Calculated properties

HSE06 gives Ca₄La₂AlInO₂ (I4/mmm, tetragonal) a K_0 of 60 GPa. PET-OMat-S (machine-learned potential) gives MgSnAsSb (R3m, rhombohedral) a K_0 of 35 GPa. r2SCAN gives Au2SnSTe2 (P3m1) (on the lattice of In2SnSTe2) (remark: doubtful: this method may have relaxed the cell to another structure than the given one; without LO-TO splitting) a top zone-centre optical mode of 192 cm-1. r2SCAN predicts that MoNbAl6 (C2/m) has a V/N of 15.4 Å3/atom. r2SCAN gives Ag₇Sn (Fm-3m, cubic) (+1.5% biaxial strain in the (111) plane) a V/N of 18.3 Å3/atom. PET-OMAD-S (machine-learned potential) gives LaAgPt₂Zn₂ (Cccm, orthorhombic) a ΔE_f of -0.61 eV per atom. HSE06 predicts that SiGe (C2/m, monoclinic) has a computed E_g (direct) of 1.422 eV. SevenNet-0 (machine-learned potential) predicts that Lu₂Zr₂Ag (I4/mmm, tetragonal) (remark: doubtful: it relaxed to a cell whose proportions differ from the given one's by over 8%) has a second-order elastic constant C44 of 15.09 GPa, a ν_H of 0.422, a polycrystalline longitudinal sound velocity of 2.894 km s⁻¹, a speed of sound (shear waves, polycrystal) of 1.065 km s⁻¹ and an elastic Debye temperature θ_D of 123.5 K.